Calculated properties

## CuBeGaSe₃ (Cm)
derived from AMSET without the carriers' screening of phonons (r2SCAN's bands fitted to HSE06's, with spin-orbit coupling), and from the phonons' Boltzmann equation (r2SCAN) results
dimensionless figure of merit at 600 K, optimised over electron concentration, with the phonon thermal conductivity scaled from 300 K: 0.125

## Ga₄Al₂O₉ (P-3c1)
r2SCAN meta-GGA results
bulk modulus B: 242 GPa

## half-Heusler NbCoSn
Meep, on r2SCAN with the gap of HSE06 results
polarization extinction ratio (PER) of the wire grid at 248 nm: 30.7 dB
TM transmittance of the wire-grid polarizer at 248 nm: 48 %

## BaRhP (P2₁3)
r2SCAN meta-GGA results
atomic volume: 23 Å^3/atom